Simulation summary

According to HISS, the (11-20) surface of SrHfP2 (R3m) (11.5 Å film) (remark: doubtful: it includes the strain energy of another functional's geometry) has a γ_surf of 1.0 J/m2.